DFT results

zincblende GaN (under uniaxial strain of -1.5% in the [111] direction) was studied in Tersoff (force field), where its total energy per atom referenced to zero strain equals 2.569 meV atom⁻¹ and its σ (uniaxial, tension positive) equals -4.810 GPa.
Within HSE06, C1 Ge2 Pb1 Si2 [P3m1] ((11-20)-plane biaxial strain: +2%) is found to have a total energy per atom referenced to zero strain of 9.802 meV atom⁻¹ and a ⟨σ∥⟩ (tension positive) of 3.754 GPa.
Within WC, zincblende GaAs (under uniaxial strain of +4.5% in the [001] direction) is found to have a total energy per atom referenced to zero strain of 11.45 meV atom⁻¹ and a σ (uniaxial, tension positive) of 3.659 GPa.
Within PBEsol, HgGa4Sb4Te [R3m] (-1% uniaxial strain along [11-20]) is found to have a total energy per atom referenced to zero strain of 0.628 meV atom⁻¹ and a σ (uniaxial, tension positive) of -0.698 GPa.
Within vdW-DF3-opt1, S4 Se6 Sn4 Ti1 [P3m1] ((0001)-plane biaxial strain: +1.5%) is found to have a total energy per atom referenced to zero strain of 3.984 meV atom⁻¹ and a ⟨σ∥⟩ (tension positive) of 1.815 GPa.
Within LDA, Hg5 Se2 Te3 [R3m] (under uniaxial strain of +1.5% in the [1-100] direction) is found to have a total energy per atom referenced to zero strain of 0.773 meV atom⁻¹ and a σ (uniaxial, tension positive) of 0.575 GPa.
intermetallic Nb5Ni [Cmmm] ((001)-plane biaxial strain: -2%) was studied in MACE-MPA-0 (machine-learned potential), where its total energy per atom referenced to zero strain equals 9.665 meV atom⁻¹ and its ⟨σ∥⟩ (tension positive) equals -4.531 GPa.
Within r²SCAN, lead zirconium titanium oxide (Pb2ZrTiO6) [Cm] ((010) plane strained biaxially by -4.5%, remaining dimensions unchanged) is found to have a total energy per atom referenced to zero strain of 56.99 meV atom⁻¹ and a ⟨σ∥⟩ (tension positive) of -16.53 GPa.
monoclinic HfO2 [P21/c] (+3% uniaxial strain along [001], other dimensions held) was studied in OFR2, where its total energy per atom referenced to zero strain equals 8.890 meV atom⁻¹ and its σ (uniaxial, tension positive) equals 8.976 GPa.
HfAuIn [F-43m] (+2% biaxial strain in the (001) plane) was studied in PBEsol, where its total energy per atom referenced to zero strain equals 9.451 meV atom⁻¹ and its ⟨σ∥⟩ (tension positive) equals 3.531 GPa.
Within SevenNet-l3i5 (machine-learned potential), NiPtAl2 [P4/mmm] (+1.6% uniaxial strain along [001], other dimensions held) (remark: doubtful: it relaxed to a cell whose proportions differ from the given one's by over 8%) is found to have a total energy per atom referenced to zero strain of 2.351 meV atom⁻¹ and a σ (uniaxial, tension positive) of 3.465 GPa.
triclinic Mg2V2O7 ((010)-plane biaxial strain: -1%) was studied in PET-MAD-S 1.6 (machine-learned potential), where its total energy per atom referenced to zero strain equals 1.345 meV atom⁻¹ and its ⟨σ∥⟩ (tension positive) equals -1.771 GPa.
C1 Ge1 Si1 [Imm2] (uniaxial strain ∥ [100]: +3%, transverse dimensions constant) was studied in HSE12, where its total energy per atom referenced to zero strain equals 12.22 meV atom⁻¹ and its σ (uniaxial, tension positive) equals 8.981 GPa.
C15 TiCo2 [Fd-3m] (+5.4% shear strain between [001] and [110]) was studied in MEAM (force field), where its total energy per atom referenced to zero strain equals 11.00 meV atom⁻¹ and its σ_shear equals 5.417 GPa.
Within PET-OMAD-S (machine-learned potential), Sb1 Te5 [P2/m] ((001)-plane biaxial strain: +1%) is found to have a total energy per atom referenced to zero strain of 0.505 meV atom⁻¹ and a ⟨σ∥⟩ (tension positive) of 0.196 GPa.
lead cadmium tin selenide (PbCdSn2Se4) [P2/m] (under uniaxial strain of -0.75% in the [100] direction) was studied in PET-MAD-S 1.6 (machine-learned potential), where its total energy per atom referenced to zero strain equals 0.246 meV atom⁻¹ and its σ (uniaxial, tension positive) equals -0.389 GPa.
Within r2SCAN+D3(BJ), S3 Se3 Sn2 Zr1 [P3m1] ((0001)-plane biaxial strain: +1%) is found to have a total energy per atom referenced to zero strain of 2.247 meV atom⁻¹ and a ⟨σ∥⟩ (tension positive) of 1.441 GPa.
Hf2 S1 Se7 Ti2 [P3m1] ((0001)-plane biaxial strain: -1%) was studied in HSE06+D3(BJ), where its total energy per atom referenced to zero strain equals 2.265 meV atom⁻¹ and its ⟨σ∥⟩ (tension positive) equals -1.620 GPa.
rhombohedral KNbO3 [R3m] ((10-10) plane strained biaxially by +1%, remaining dimensions unchanged) was studied in r²SCAN, where its total energy per atom referenced to zero strain equals 1.919 meV atom⁻¹ and its ⟨σ∥⟩ (tension positive) equals 2.727 GPa.
orthorhombic SrCuO2 (under +3.6% shear between [010] and [001]) was studied in PET-OMat-S (machine-learned potential), where its total energy per atom referenced to zero strain equals 4.062 meV atom⁻¹ and its σ_shear equals 2.455 GPa.
Within PBEsol, Hg3 S5 Se3 Zn5 [P3m1] ((0001) plane strained biaxially by +2.4%, remaining dimensions unchanged) is found to have a total energy per atom referenced to zero strain of 10.61 meV atom⁻¹ and a ⟨σ∥⟩ (tension positive) of 2.993 GPa.
Within SevenNet-0 (machine-learned potential), intermetallic BaLaAu2Sn2 [P-3m1] (uniaxial strain ∥ [0001]: +1.5%, transverse dimensions constant) is found to have a total energy per atom referenced to zero strain of 0.841 meV atom⁻¹ and a σ (uniaxial, tension positive) of 0.604 GPa.
Zr3SiSe [Cmcm] (+2.4% biaxial strain in the (001) plane) was studied in MACE-MPA-0 (machine-learned potential), where its total energy per atom referenced to zero strain equals 9.185 meV atom⁻¹ and its ⟨σ∥⟩ (tension positive) equals 2.769 GPa.
Within PET-OMat-S+D3(BJ) (machine-learned potential), cadmium gallium bismuth telluride (CdGa4Bi4Te) [R3m] ((11-20)-plane biaxial strain: +3%) is found to have a total energy per atom referenced to zero strain of 13.63 meV atom⁻¹ and a ⟨σ∥⟩ (tension positive) of 2.139 GPa.
Within r2SCAN+D3(BJ), epsilon-InSe [P-6m2] (under uniaxial strain of +0.5% in the [11-20] direction) is found to have a total energy per atom referenced to zero strain of 0.138 meV atom⁻¹ and a σ (uniaxial, tension positive) of 0.295 GPa.
S2 Se1 Te2 Zn5 [R3m] (uniaxial strain ∥ [1-100]: +1.5%, transverse dimensions constant) was studied in MACE-MPA-0+D3(BJ) (machine-learned potential), where its total energy per atom referenced to zero strain equals 1.378 meV atom⁻¹ and its σ (uniaxial, tension positive) equals 1.234 GPa.
beryllium magnesium zinc sulfide (BeMgZn2S4) [P-42m] ((100) plane strained biaxially by -1.5%, remaining dimensions unchanged) was studied in r²SCAN, where its total energy per atom referenced to zero strain equals 4.580 meV atom⁻¹ and its ⟨σ∥⟩ (tension positive) equals -2.674 GPa.
Within PET-OMat-S (machine-learned potential), B2 P1 Sb1 [R3m] ((11-20) plane strained biaxially by +4.5%, remaining dimensions unchanged) is found to have a total energy per atom referenced to zero strain of 54.17 meV atom⁻¹ and a ⟨σ∥⟩ (tension positive) of 11.62 GPa.
Within SevenNet-0 (machine-learned potential), magnesium mercury zinc selenide (MgHg2ZnSe4) [R3m] (uniaxial strain ∥ [0001]: +2.4%, transverse dimensions constant) is found to have a total energy per atom referenced to zero strain of 3.654 meV atom⁻¹ and a σ (uniaxial, tension positive) of 1.725 GPa.
Within PET-OMAD-S (machine-learned potential), yttrium zirconium fluoride (YZrF6) [Fm-3m] (under uniaxial strain of +1% in the [110] direction) is found to have a total energy per atom referenced to zero strain of 0.146 meV atom⁻¹ and a σ (uniaxial, tension positive) of 0.208 GPa.
As1 Ba2 F2 Sb1 Zn2 [P4mm] (under uniaxial strain of -0.5% in the [100] direction) was studied in LDA, where its total energy per atom referenced to zero strain equals 0.080 meV atom⁻¹ and its σ (uniaxial, tension positive) equals -0.327 GPa.
Within PET-OMAD-S (machine-learned potential), C2 Ge1 Si1 [P-4m2] ((001) plane strained biaxially by +2.4%, remaining dimensions unchanged) is found to have a total energy per atom referenced to zero strain of 17.60 meV atom⁻¹ and a ⟨σ∥⟩ (tension positive) of 10.09 GPa.